First-principles data

formula, space group, system, functional, remark, result
amorphous InGaZnO4 (cooled at 270 K/ps), -, "Ga atom (bonded to 4 O; 3.32 Å from the defect) at an O vacancy holding two H (charge +2; as one H on metal and a hydroxyl; the missing O was bonded to 3 Zn; nearest metals Zn at 1.8 Å, Zn at 2.2 Å, Zn at 2.5 Å, Zn at 3.2 Å and In at 3.7 Å)", LAK on r²SCAN geometries, such values missed their lab check; a learned potential made the glass, ⁷¹Ga quadrupolar coupling constant C_Q 15.8 MHz
monoclinic HfO2, -, "substitutional carbon impurity at the oxygen site (C_{O}), O site, CN = 4 (Hf), d_avg = 2.20 Å, M = 1 μB (q = +1), 0 μB (q = 0), metastable at q = +1", HISS, one charge is never the lowest (negative U); this method missed its lab check, (0/+) level relative to the valence band maximum 3.47 eV; (0/+) level's depth below the conduction band minimum 3.10 eV
otherwise H-terminated 4H-SiC(000-1), -, "reaction SiH3* → SiH2* + H* (decomposition of an adsorbed fragment; the group's H moves to a surface C atom that is two bonds from its site) at two neighbouring top atoms (C-SiH3 and bare C), periodic surface cell, 0.98 nm²", r²SCAN+rVV10, -, "d(H–C) at the TS (bond formed) 1.56 Å; TS bond length of the Si–H bond that is cleaved 1.74 Å; lower bound on ν‡ (imaginary mode, absolute value) 1465 cm⁻¹"
a-InGaZnO (In:Ga:Zn = 3:1:1), -, "In atom (bonded to 6 O; 3.78 Å from the defect) at interstitial H (charge -1; as a hydroxyl; nearest metals Ga at 2.5 Å, In at 2.7 Å, In at 3.0 Å, In at 3.0 Å and In at 3.3 Å)", DFT-r2SCAN, "such values missed their lab check, which had only other elements; a learned potential made the glass; it may ionize in a larger cell; metals trap two of the electrons, and in HSE06 such forms are almost never as stable as charge +1; includes a lasting rearrangement of the glass; the sign means little, as η is near 1", ¹¹⁵In NMR quadrupolar coupling parameter C_Q 212 MHz; EFG asymmetry parameter η 0.90
"clean NiSi(010) (Pnma setting, b the shortest axis)", -, "C atom (bonded to 3 H and C) of intact adsorbed EtCOOH, adsorbed at a surface density of 0.89 × 10¹⁴ per cm²", RPBE ΔSCF on r²SCAN+rVV10 geometries, "its lab check passed, but had no case like this; the thin slab distorts; the surface is metastable, as it has a lower form; at best metastable, as a reacted form is lower; a bond of the surface opens", binding energy Eb of the carbon 1s level with respect to the Fermi energy after calibration to one experimental line 284.48 eV
Ru, P63/mmc, "sheared along [1-100] on the (0001) plane with hydrostatic pressure held at 8 GPa, remaining stresses relaxed, stress and strain referenced to the hydrostatically compressed crystal", RPBE, -, true shear stress at a shear strain of 1.4% 2.70 GPa; true shear stress at a shear strain of 3.5% 6.67 GPa; true shear stress at a shear strain of 7% 12.6 GPa; true shear stress at a shear strain of 10.5% 16.4 GPa; true shear stress at a shear strain of 12.2% 17.3 GPa; true shear stress at a shear strain of 14% 16.9 GPa
"aniline adsorbed on Ge(100)-(2×1), with one Cl on each dimer atom", -, associative (non-dissociative) adsorption at 0.78 nm⁻², r²SCAN+rVV10, -, "total Bader charge summed over the adsorbate atoms, net of nuclear charge 0.22 e; vacuum level shift upon adsorption -0.86 eV"
gaseous GaH2(NMe2), -, name: (dimethylamido)dihydridogallium, ωB97X-D3(BJ), -, vibrational zero-point energy 2.626 eV